DFT results

Calculations on the gas-phase reaction W(NH2)5 → W(NH2)4 + NH2 with a collision-limit estimate on PBE0-D3(BJ) (remark: not checked against measurements; a ground state's spin is unsure) yield a log10 of an upper bound on the high-pressure rate constant in s⁻¹ at 200 °C of -19.0, a log10 of an upper bound on the high-pressure rate constant in s⁻¹ at 300 °C of -12.7 and a log10 of an upper bound on the high-pressure rate constant in s⁻¹ at 400 °C of -8.3.

Calculations on the gas-phase EI fragmentation CH2=CF + e⁻ → [F]⁺ + CH2C + 2e⁻ (parent molecule: 1-fluorovinyl radical) with r²SCAN-D4//ωB97X-D3(BJ) (remark: not checked against measurements) yield a thermodynamic threshold energy at 0 K of 21.82 eV.

Calculations on the reaction Mo((CH3)3CN)2(N(CH3)2)2* + O* → Mo((CH3)3CN)2(CH3NCH2)(N(CH3)2)* + OH* on Mo(110) precovered with 4.6 O per nm² (surface cell area 1.75 nm²) with optB88-vdW//rev-vdW-DF2 (remark: the same calculation in rev-vdW-DF2 missed its lab check on clean surfaces' barriers) yield an activation energy Ea (reference: reactants adsorbed separately) of 1.70 eV.

Calculations on the gas-phase reaction Nb(NtBu)(NEt2)3 → Nb(NtBu)(NEt2)2 + NEt2 with ωB97M(2)//PBE0-D3(BJ) (remark: not checked against measurements) yield a bond dissociation enthalpy (BDE) at 298 K of 353.9 kJ mol⁻¹.

Calculations on an O atom (of a hydroxyl; neighbours In at 2.15 Å (which has 5 O), In at 2.19 Å (5 O); H at 0.982 Å; 0.98 Å from the defect) at interstitial H (charge -1; as a hydroxyl; nearest metals In at 2.7 Å, In at 2.7 Å, In at 2.7 Å, Ga at 2.8 Å and In at 3.2 Å) in non-crystalline In-Ga oxide of metal composition In:Ga = 3:1 with HSE06 ΔSCF on r²SCAN geometries (remark: a learned potential made the glass; metals trap two of the electrons, and in HSE06 such forms are almost never as stable as charge +1; includes a lasting rearrangement of the glass; without the cell's charged background, about 0.2 eV higher per unit of positive charge) yield an O 1s core-level shift (CLS) from the mean O binding energy in the pristine film of 1.32 eV.

With r2SCAN, we obtain for an In atom (with a share of the trapped electrons; neighbours O at 2.10, 2.14, 2.16 and 2.55 Å; nearest metal Ga at 2.70 Å; 3.01 Å from the defect) at interstitial H (charge -1; as a hydroxyl; nearest metals Zn at 2.4 Å, Zn at 2.4 Å, Ga at 2.7 Å, In at 3.0 Å and Zn at 3.4 Å) in amorphous InGaZnO4 of low density (5.24 g/cm³) (remark: such values missed their lab check, which had only other elements; a learned potential made the glass; metals trap two of the electrons, and in HSE06 such forms are almost never as stable as charge +1; includes a lasting rearrangement of the glass) a ¹¹⁵In NMR quadrupolar coupling parameter C_Q of -307 MHz and a quadrupolar asymmetry of 0.23.

Calculations on monoclinic P21/c Hf0.5Zr0.5O2 with 6.25% cation-site Sm doping and 1.56% of O sites vacant for charge compensation (zero external stress, random alloy modelled by one Hf15Zr15Sm2O63 SQS) with r²SCAN+rVV10 yield an average Z*_Born(Sm) of 4.01 e, an average Z*_Born(Hf) of 5.14 e, an average Z*_Born(Zr) of 5.23 e and an average Z*_Born(O) of -2.60 e.

With r²SCAN with HSE06 band edges, we obtain for a N interstitial defect (N_i) in wurtzite ZnO (under the most favourable growth conditions for the dopant, Δμ_N = -1.03 eV relative to the elemental phase) (remark: a lower state may be missing; an unsure finite-size correction; not checked against measurements) an E_f(q = +3, EF = E_VBM) of 3.94 eV.

Calculations on a Cl atom (no bond to the surface; accepting an H bond from N, accepting 2 H bonds from O) of reacted HCl (split into Cl (with no bond to the surface) and H (on O)) on AlN(10-10) surface with every topmost Al capped by one OH and every topmost N by one H (adsorbed at an areal density of 1.08/nm²) with PBEsol ΔSCF on r²SCAN+rVV10 geometries (remark: not checked against measurements; the surface is metastable, as it has a lower form; other products may be lower) yield a Cl 2p3/2 core-level shift (CLS) from the line of Cl bound to H in gas-phase HCl of -4.71 eV.

With optB88-vdW//r²SCAN+rVV10, we obtain for the reaction tBuCOOH → C5H10O2(CH3)* (in which the surface's Si-C bond parts, with what it took from the surface in brackets; tBuCOOH = pivalic acid) on model SiOCH: methylated a-SiO2, 2.8 Si-CH3 nm⁻², 1.4 OH nm⁻² (1.45 nm² supercell) (remark: not checked against measurements; one patch of a glass that a learned potential made; the slab may have a lower form) a ΔE, separated reactants → adsorbed products of -0.87 eV.

Calculations on (Be, W) co-doped anatase TiO2 (1 Be_Ti + 1 W_Ti in 8 f.u.) (most stable of the configurations tested, unstressed, P1 space group) with r²SCAN+rVV10 (remark: not checked against measurements) yield a smallest unit-cell parameter of 3.769 Å, a middle lattice parameter of 3.793 Å, a max(a, b, c) of 9.507 Å, a Vf.u. of 33.97 Å^3 and a maximum deviation of the atoms from their ideal crystallographic positions of 0.87 Å.

Calculations on the coincidence interface of NiAl(110) with N-terminated wurtzite AlN(000-1) (periodic interface cell with 8:11 surface cells, 12.4° between the lattices, AlN strain 3.7% × -2.7%) with r²SCAN+rVV10 (remark: the same calculation in r2SCAN missed its lab check; an idealized interface; the partner is strained, as a thick film wouldn't be; a lower structure may exist; depends a little on the partner's thickness) yield a work of adhesion of 3.86 J/m^2.

Calculations on a Cu interstitial defect (Cu_i) in triclinic Ge4Se3S (P-1) (ordered alloy, at the chemical-potential limit that minimizes the defect formation energy, μ_Cu = -0.37 eV referenced to the element) with r²SCAN+rVV10 with HSE06 band edges (remark: a lower state may be missing; the defect may not keep this charge in a larger cell; not checked against measurements) yield an E_f(q = +3, EF = E_VBM) of 1.43 eV and an E_f(q = +2, EF = E_VBM) of 1.14 eV.

Calculations on Ti6 cluster on Cu(100) (most stable cluster geometry obtained, surface reaction not included) with PBEsol (remark: the same calculation in r2SCAN+rVV10 missed its lab check; a larger cell may hold a lower, longer shape; rests on an intact structure that is metastable against reacting with the surface; its magnetic state differs between methods) yield an energy released per atom when isolated adatoms aggregate into the cluster (positive if exothermic) of 0.85 eV, an E_detach (one atom to an isolated adatom) of 1.02 eV, a formation energy per atom relative to the bulk metal of 0.84 eV, a per-atom atomisation energy of the adsorbed cluster into gas-phase atoms, leaving the clean slab of 4.98 eV, a dissociation energy into adsorbed 4-atom and 2-atom clusters of 0.99 eV and a dissociation energy into adsorbed 3-atom and 3-atom clusters of 0.96 eV.

With r2SCAN, we obtain for a Zn atom (bonded to 4 O; 2.90 Å from the defect) at an O vacancy holding one H (charge -1; as H on metal; the missing O was bonded to 4 Zn; nearest metals Zn at 1.1 Å, Zn at 1.6 Å, Zn at 2.2 Å, Zn at 3.2 Å and Zn at 3.3 Å) in amorphous phase of In-Ga-Zn-O with 1:1:4 cation stoichiometry (remark: such values missed their lab check; a learned potential made the glass; metals trap two of the electrons, and in HSE06 such forms are almost never as stable as charge +1; includes a lasting rearrangement of the glass) a ⁶⁷Zn NMR quadrupolar coupling parameter C_Q of 19.7 MHz and a quadrupolar asymmetry of 0.23.

Calculations on F at an interstitial site in amorphous In-Zn oxide (In:Zn = 2:1 at. ratio) (fluoride site at q = -1, bond lengths F–Zn 2.05 and 2.34 Å, F–In 2.25 Å, EF at the CBM, referenced to ½F2) with HSE06 (relaxed in HSE06) (remark: a learned potential made the glass; not checked against measurements; one site in one model) yield an E_form, charge state -1 of -2.88 eV.